Simulation summary

Formula & Symmetry & Method & net magnetic moment μ [μB/atom] \\
\hline
RbCuI4 & P42/m & DFT (r2SCAN) & 0.00 \\
LiCr$_2$O$_5$ & C2/c & r2SCAN+U & 0.38 \\
KAsF6 & R-3m & DFT-PBE & 0.00 \\
CsSc(SO$_4$)$_2$ & P$\bar{3}$m1 & hybrid DFT (HSE06) & 0.00 \\
V5B4S4 & Pm & DFT-PBE & 0.00 \\
CaCd$_2$F$_6$ & Immm & DFT (r2SCAN) & 0.00 \\
rock salt GdO & - & DFT (r2SCAN) & 0.00 \\
Ca2OCl2 & P-3m1 & r2SCAN+rVV10 & 0.00 \\